First-principles data

When a substitutional carbon impurity at the tin site in alpha-tin monoxide (Δμi = 0 for all elements, relative to the elemental phases) is calculated with hybrid DFT (HSE06) (remark: an unsure finite-size correction; not checked against measurements), the formation energy with the Fermi level at midgap is 3.78 eV, the ground-state defect charge for EF − EV = Eg/2 is 0.00 e and the formation energy at the VBM for charge state 0 is 3.78 eV. We ran r2SCAN with HSE06 band edges on a substitutional tantalum impurity at the titanium site in PZT 50/50 (space group No. 160) (Δμi = 0 for all elements, relative to the elemental phases) (remark: not checked against measurements) and found that its formation energy with the Fermi level at midgap is -0.36 eV and its ground-state defect charge for EF − EV = Eg/2 is 1 e. We ran r2SCAN with HSE06 band edges on interstitial Na in Si2CN4 (space group Aea2) (with the pure elements as reservoirs) (remark: a lower state may be missing; not checked against measurements) and found that its formation energy with the Fermi level at midgap is -0.75 eV and its ground-state defect charge for EF − EV = Eg/2 is 1 e. We ran rev-vdW-DF2 with HSE06 band edges on a substitutional barium impurity at the gallium site in wurtzite gallium nitride (Δμi = 0 for all elements, relative to the elemental phases) (remark: not converged with the cell's size; not checked against measurements) and found that its formation energy with the Fermi level at midgap is 3.97 eV and its ground-state defect charge for EF − EV = Eg/2 is -1 e. We ran rev-vdW-DF2 with HSE06 band edges on an interstitial carbon atom in YAG (YAG) (Δμi = 0 for all elements, relative to the elemental phases) (remark: a lower state may be missing; not checked against measurements) and found that its formation energy with the Fermi level at midgap is 5.97 eV and its ground-state defect charge for EF − EV = Eg/2 is 2 e. We ran r2SCAN with HSE06 band edges on a substitutional copper impurity at the silicon site in zinc blende GeSi (Δμi = 0 for all elements, relative to the elemental phases) (remark: not checked against measurements) and found that its formation energy with the Fermi level at midgap is 1.55 eV and its ground-state defect charge for EF − EV = Eg/2 is -1 e. When an interstitial chlorine atom in zinc blende boron phosphide (space group No. 216) (Δμi = 0 for all elements, relative to the elemental phases) is calculated with hybrid DFT (HSE06) (remark: a lower state may be missing; not checked against measurements), the formation energy with the Fermi level at midgap is 7.61 eV, the ground-state defect charge for EF − EV = Eg/2 is 1 e, the formation energy at the VBM for charge state +1 is 6.63 eV and the formation energy at the VBM for charge state 0 is 8.01 eV. We ran r2SCAN with HSE06 band edges on Be on Hf's site in HfO2 (space group Pca21) (with the pure elements as reservoirs) (remark: not checked against measurements) and found that its formation energy with the Fermi level at midgap is 5.32 eV and its ground-state defect charge for EF − EV = Eg/2 is -2 e. We ran r2SCAN with HSE06 band edges on a substitutional indium impurity at the zirconium site in HZO (space group No. 65) (Δμi = 0 for all elements, relative to the elemental phases) (remark: not checked against measurements) and found that its formation energy with the Fermi level at midgap is 5.87 eV and its ground-state defect charge for EF − EV = Eg/2 is -1 e. We ran rev-vdW-DF2 with HSE06 band edges on a substitutional tantalum impurity at the silicon site in disilicon dinitride oxide (space group No. 36) (Δμi = 0 for all elements, relative to the elemental phases) (remark: not converged with the cell's size; not checked against measurements) and found that its formation energy with the Fermi level at midgap is 2.52 eV and its ground-state defect charge for EF − EV = Eg/2 is 1 e. We ran hybrid DFT (HSE06) on a substitutional hafnium impurity at the zirconium site in tetragonal zirconia (Δμi = 0 for all elements, relative to the elemental phases) (remark: a hybrid suits this metal reservoir poorly; not checked against measurements) and found that its formation energy with the Fermi level at midgap is -0.06 eV, its ground-state defect charge for EF − EV = Eg/2 is 0.00 e, its formation energy at the VBM for charge state +2 is -2.85 eV and its formation energy at the VBM for charge state 0 is -0.06 eV. We ran r2SCAN+rVV10 with HSE06 band edges on a substitutional chlorine impurity at the selenium site in 2H-tungsten diselenide (Δμi = 0 for all elements, relative to the elemental phases) (remark: not checked against measurements) and found that its formation energy with the Fermi level at midgap is 0.69 eV and its ground-state defect charge for EF − EV = Eg/2 is 1 e.